Computed values

With r²SCAN+U, we obtain for fingerite (Cu11V6O26) a free path beyond which half of the heat is carried at 300 K by the Boltzmann equation in r2SCAN+U of 24.7 nm and a share of the heat-carrying phonons' scattering that is by four-phonon collisions at 300 K by the Boltzmann equation in r2SCAN+U of 12.2 %. Calculations on MnSeO3 in Pnma with r²SCAN+U yield a free path beyond which half of the heat is carried at 300 K by the Boltzmann equation in r2SCAN+U of 11.6 nm and a share of the heat-carrying phonons' scattering that is by four-phonon collisions at 300 K by the Boltzmann equation in r2SCAN+U of 5.5 %. Calculations on Gd2MoO6 in C2/c with r²SCAN+U yield a free path beyond which half of the heat is carried at 300 K by the Boltzmann equation in r2SCAN+U of 25.4 nm and a share of the heat-carrying phonons' scattering that is by four-phonon collisions at 300 K by the Boltzmann equation in r2SCAN+U of 5.0 %. Calculations on NiTeO4 in P2_1/c with r²SCAN+U yield a free path beyond which half of the heat is carried at 300 K by the Boltzmann equation in r2SCAN+U of 56.6 nm, a share of the heat-carrying phonons' scattering that is by four-phonon collisions at 300 K by the Boltzmann equation in r2SCAN+U of 4.0 % and a share of the lattice thermal conductivity in r2SCAN+U at 300 K that is left in grains of 50 nm of 47.6 %. Calculations on fresnoite-type Rb2V3O8 with r²SCAN+U yield a free path beyond which half of the heat is carried at 300 K by the Boltzmann equation in r2SCAN+U of 1.2 nm and a share of the heat-carrying phonons' scattering that is by four-phonon collisions at 300 K by the Boltzmann equation in r2SCAN+U of 24.5 %. With r²SCAN+U, we obtain for MoO(PO4) in Cc a free path beyond which half of the heat is carried at 300 K by the Boltzmann equation in r2SCAN+U of 29.1 nm, a share of the heat-carrying phonons' scattering that is by four-phonon collisions at 300 K by the Boltzmann equation in r2SCAN+U of 18.0 % and a rise in the lattice thermal conductivity in r2SCAN+U at 300 K with one isotope of each element of 0.8 %. With r²SCAN+U, we obtain for Fe2WO6 in Pbcn a free path beyond which half of the heat is carried at 300 K by the Boltzmann equation in r2SCAN+U of 41.7 nm and a share of the heat-carrying phonons' scattering that is by four-phonon collisions at 300 K by the Boltzmann equation in r2SCAN+U of 6.0 %. With r²SCAN+U, we obtain for Sr2Mn2O5 in Pbam a free path beyond which half of the heat is carried at 300 K by the Boltzmann equation in r2SCAN+U of 20.0 nm and a share of the heat-carrying phonons' scattering that is by four-phonon collisions at 300 K by the Boltzmann equation in r2SCAN+U of 7.9 %. Calculations on CoPO4 in Cc with r²SCAN+U yield a free path beyond which half of the heat is carried at 300 K by the Boltzmann equation in r2SCAN+U of 2.4 nm and a share of the heat-carrying phonons' scattering that is by four-phonon collisions at 300 K by the Boltzmann equation in r2SCAN+U of 60.8 %. Calculations on Ni2GeO4 in Fd-3m with r²SCAN+U yield a free path beyond which half of the heat is carried at 300 K by the Boltzmann equation in r2SCAN+U of 183.3 nm, a share of the heat-carrying phonons' scattering that is by four-phonon collisions at 300 K by the Boltzmann equation in r2SCAN+U of 3.0 % and a share of the lattice thermal conductivity in r2SCAN+U at 300 K that is left in grains of 50 nm of 31.5 %. Calculations on BaCr2O6 in Cmcm with r²SCAN+U yield a free path beyond which half of the heat is carried at 300 K by the Boltzmann equation in r2SCAN+U of 3.2 nm and a share of the heat-carrying phonons' scattering that is by four-phonon collisions at 300 K by the Boltzmann equation in r2SCAN+U of 16.9 %.